DFT results

When ZrNbSi₂ (Pmc2₁, no. 26) is calculated with r2SCAN, the mean interband ε″ (800–2500 nm) is 34.
When Ge (P42/mnm) is calculated with r2SCAN shifted to the HSE06 gap, the n⊥c (λ = 589 nm) is 5.18 and the refractive index at 589 nm for light polarized along c is 5.04. Measurements on Ge (Fd-3m) find a refractive index of 4.02 (at 400 nm).